First-principles data

[TASK on r2SCAN geometries] 3C-SiC (F-43m) with Mn on 3.12% of the C sites (1.5×10²¹ cm⁻³), periodic array of neutral dopants, at the undoped r2SCAN lattice, site symmetry m, no spin-orbit coupling (remark: not checked against measurements; another form is close in energy, and other methods may prefer it): computed mean energy of the third-lowest minority-spin impurity band in the gap (above the valence band edge) = 1.86 eV, computed bottom of the third-lowest minority-spin impurity band in the gap (above the valence band edge) = 1.67 eV, computed top of the third-lowest minority-spin impurity band in the gap (above the valence band edge) = 1.98 eV, filling of the third-lowest minority-spin impurity band in the gap = 100 %, share on Mn of the third-lowest minority-spin impurity band in the gap = 67 %, share on Mn's neighbors of the third-lowest minority-spin impurity band in the gap = 7.0 %